{"formula": "ordered W0.5Mo0.5Se2", "sg": "P-1, No. 2", "case": "bismuth incorporated on the molybdenum sublattice, sublattice concentration 1/4", "xc": "HSE06", "remark": "doubtful", "net spin moment of the cell [μB]": 1}
{"formula": "2H-stannic sulfide", "sg": "P-3m1, No. 164", "case": "antimony incorporated on the tin sublattice, biaxial ε∥ = -1.2% on (0001), doping level 1/9", "xc": "LDA", "remark": "doubtful", "net spin moment of the cell [μB]": 0.000, "largest spin moment on one atom [μB]": 0.000}
{"formula": "InGaN2", "sg": "P3m1", "case": "C substituting for N (next to 4 Ga), under +2.4% of biaxial strain in the (0001) plane (on the ordered crystal's own axes), 6.25% C", "xc": "HSEsol", "remark": "doubtful", "net spin moment of the cell [μB]": 0.000, "largest spin moment on one atom [μB]": 0.000}
{"formula": "stishovite (silicon(IV) oxide)", "sg": "P4_2/mnm, No. 136", "case": "neutral silicon vacancy, periodic cell with 24 atoms", "xc": "LDA (VWN)", "remark": "doubtful: the moment doesn't fit the electron count, so bands are partly filled on this k-mesh", "net spin moment of the cell [μB]": 2.973, "largest spin moment on one atom [μB]": 0.425}
{"formula": "PdNi", "sg": "R-3m, No. 166", "case": "indium incorporated on the palladium sublattice, 12.5% In doping", "xc": "PBEsol", "remark": "doubtful", "net spin moment of the cell [μB]": 6.418}
{"formula": "ScInGa2O6", "sg": "R3, No. 146", "case": "cadmium incorporated on the indium sublattice, sublattice concentration 1/4", "xc": "optB88-vdW", "remark": "doubtful: a missing or small moment may come from starting with too little spin, or none", "net spin moment of the cell [μB]": 0.000, "largest spin moment on one atom [μB]": 0.000}
{"formula": "MgSnO2", "sg": "Pm, No. 6", "case": "indium incorporated on the magnesium sublattice (site 2 of 3), sublattice concentration 1/6", "xc": "PBEsol+D3(BJ)", "net spin moment of the cell [μB]": 0.914, "largest spin moment on one atom [μB]": 0.329}
{"formula": "MnZnO3", "sg": "R32, No. 155", "case": "lanthanum incorporated on the manganese sublattice, sublattice concentration 1/8", "xc": "r²SCAN", "net spin moment of the cell [μB]": 4, "largest spin moment on one atom [μB]": 2.406}
{"formula": "GeSi5", "sg": "P-3m1, No. 164", "case": "neutral copper at an interstitial site, periodic cell with 48 atoms", "xc": "PBE", "remark": "doubtful: the moment doesn't fit the electron count, so bands are partly filled on this k-mesh", "net spin moment of the cell [μB]": 0.567, "largest spin moment on one atom [μB]": 0.051}
{"formula": "ordered BiSbSe0.5S0.5Te2", "case": "neutral tellurium vacancy (site 2 of 4) in a sheet, periodic cell with 20 atoms", "xc": "r2SCAN+D3(BJ)", "remark": "doubtful", "net spin moment of the cell [μB]": 0.222, "largest spin moment on one atom [μB]": 0.051}
{"formula": "MgScAlO4", "sg": "R3m", "case": "Ge substituting for Al, under +0.5% of biaxial strain in the (0001) plane (on the ordered crystal's own axes), 1 in 4", "xc": "PBE0", "remark": "doubtful", "net spin moment of the cell [μB]": 0.500, "largest spin moment on one atom [μB]": 0.155}
{"formula": "ordered Hf0.25Zr0.25Ti0.5O2", "sg": "Cmm2, No. 35", "case": "neutral oxygen vacancy (site 4 of 4), periodic cell with 24 atoms", "xc": "PBE", "remark": "doubtful", "net spin moment of the cell [μB]": 2.003}
{"formula": "Hg2Zn4Se5Te", "sg": "P3m1, No. 156", "case": "thallium incorporated on the mercury sublattice (next to 4 Se), 16.7% Tl doping", "xc": "r²SCAN", "net spin moment of the cell [μB]": 0.987, "largest spin moment on one atom [μB]": 0.179}
{"formula": "Cd5S2SeTe2", "sg": "Cm", "case": "Cl substituting for S (site 2 of 2), 1 in 6", "xc": "HSE06", "remark": "doubtful", "net spin moment of the cell [μB]": 0.000, "largest spin moment on one atom [μB]": 0.000}
{"formula": "ordered Sn0.5Ge0.5C", "sg": "P3m1, No. 156", "case": "antimony incorporated on the germanium sublattice (site 1 of 2), 25% Sb doping", "xc": "r2SCAN+rVV10", "remark": "doubtful", "net spin moment of the cell [μB]": 0.133, "largest spin moment on one atom [μB]": 0.022}
{"formula": "ordered MoS1.5Se0.5", "sg": "P3m1, No. 156", "case": "neutral sulfur-on-molybdenum antisite defect (next to 6 S), periodic cell with 24 atoms", "xc": "LDA", "remark": "doubtful", "net spin moment of the cell [μB]": 0.374, "largest spin moment on one atom [μB]": 0.077}